DFT results

Task: estimate the LAK on r2SCAN geometries result for an O atom (bonded to 1 In, 1 Ga and 1 Zn; 3.59 Å from the defect) at interstitial H (charge -1; as a hydroxyl; nearest metals Ga at 2.4 Å, Zn at 2.5 Å, In at 3.1 Å, Ga at 3.4 Å and Zn at 3.6 Å) in low-density amorphous InGaZnO$_{4}$ (5.53 g/cm³) (remark: such values missed their lab check; a learned potential made the glass; metals trap two of the electrons, and in HSE06 such forms are almost never as stable as charge +1; includes a lasting rearrangement of the glass).
Answer: ¹⁷O quadrupolar coupling constant C_Q 4.10 MHz